Simulation summary

GaAl3P4 (P-43m), interstitial Ni, an ordered alloy by DD-RSH-CAM → distance from the Ni atom to its nearest neighbour, P (charge +2) 2.38 Å, distance from the Ni atom to its nearest neighbour, P (charge +1) 2.37 Å